Computed values

[r2SCAN] Ag6TeO6 [R-3]: static εr = 14
[r2SCAN+U] marokite-type manganese(II,III) oxide, T/K = 300: lattice thermal conductivity along the a axis = 4.5 W/mK, lattice thermal conductivity along the b axis = 3.6 W/mK, c-axis lattice thermal conductivity = 4.7 W/mK [measured: Mn3O4 (I41/amd): thermal conductivity 7.23 W/(m K) (ceramic, 310.9 K, bulk density 4.21 g/cm3)]
[r2SCAN] cubic PdIn6Ga2O8 [Fm-3m, cubic]: root-mean-square displacement of Pd along one axis at 0 K = 0.031 angstrom, root-mean-square displacement of In along one axis at 0 K = 0.035 angstrom, root-mean-square displacement of Ga along one axis at 0 K = 0.037 angstrom, root-mean-square displacement of O along one axis at 0 K = 0.055 angstrom
[r2SCAN with spin–orbit coupling] rhombohedral BiSbTe3 [R3m, rhombohedral] (remark: The undoped crystal's own electrons and holes change the coefficient by 10 μV/K or more up to 10¹⁹ per cm³ at 300 K, up to 10²⁰ at 600 K and up to 10²⁰ at 900 K, and the second set's often at heavier doping and lower temperature too. Those values hang on the gap, and on giving electrons and holes the same relaxation time. r2SCAN usually makes a gap too narrow. HSE06 gives these bands a gap of 0.07 eV): undoped conductivity σ along lattice vector a divided by scattering time τ at room temperature = 1.2 ×10¹⁸ per Ω m s, undoped conductivity σ along lattice vector a divided by scattering time τ at 600 K = 5.2 ×10¹⁸ per Ω m s, undoped conductivity σ along lattice vector a divided by scattering time τ at 900 K = 11 ×10¹⁸ per Ω m s, undoped conductivity σ along lattice vector c divided by scattering time τ at room temperature = 0.37 ×10¹⁸ per Ω m s, undoped conductivity σ along lattice vector c divided by scattering time τ at 600 K = 1.6 ×10¹⁸ per Ω m s, undoped conductivity σ along lattice vector c divided by scattering time τ at 900 K = 3.5 ×10¹⁸ per Ω m s
[r2SCAN] triclinic Ni7PtSi8 [P-1, triclinic], T/K = 600: ω at 50% κph accumulation = 60 cm⁻¹, ω at 90% κph accumulation = 120 cm⁻¹
[r2SCAN] tetragonal silver indium sulfide: Fröhlich polaron binding energy Ep (hole) = 26 meV, large-polaron binding energy for electrons = 12 meV
[r2SCAN] KLaP4O12 [P21], at 300 K: ω at 50% κph accumulation = 42 cm⁻¹, ω at 90% κph accumulation = 446 cm⁻¹
[r2SCAN+rVV10 and r2SCAN] Ba4OI6 [P63mc] (remark: signs depend on the cell's orientation): piezoelectric stress coefficient e15 = -0.02 C/m2, piezoelectric stress coefficient e31 = 0.05 C/m2, piezoelectric stress coefficient e33 = -0.16 C/m2